Calculated properties

We ran r²SCAN on GdSO4Cl [#14] and found that its rms atomic displacement of gadolinium per Cartesian direction at 0 K is 0.034 Å, its rms atomic displacement of sulfur per Cartesian direction at 0 K is 0.040 Å, its rms atomic displacement of chlorine per Cartesian direction at 0 K is 0.058 Å and its rms atomic displacement of oxygen per Cartesian direction at 0 K is 0.062 Å.

We ran r²SCAN on Fe13Ge3 [#221] and found that its rms atomic displacement of iron per Cartesian direction at 0 K is 0.042 Å and its rms atomic displacement of germanium per Cartesian direction at 0 K is 0.043 Å.